First-principles data

Crystal	System	Theory	Remark	E_B(S 2p3/2) (adsorbate-free surface E_vac = 0, calibrated to one experimental line) [eV]
amorphous SiO2 with 4.1 OH groups/nm²	S atom (in a molecule with no bond to the surface; bonded to H and C; accepting an H bond from O) of intact adsorbed EtSH, at a coverage of 0.69/nm²	PBEsol ΔSCF on r2SCAN+rVV10 geometries	its lab check passed, but had no case like this; one small patch, and a learned potential made the glass; the surface is metastable, as it has a lower form	169.09
amorphous Al2O3 with 7.2 OH per nm²	S atom (bonded to O and Al of the surface; accepting an H bond from O) of reacted atomic S (turned into HOS (with OH from the slab, on Al)), coverage 0.90 per nm²	PBEsol ΔSCF on r2SCAN+rVV10 geometries	its lab check passed, but had no case like this; one small patch, and a learned potential made the glass; the surface is metastable, as it has a lower form; other products may be lower; less sure, as electrons probably drifted into a level that the hole pulls down	168.40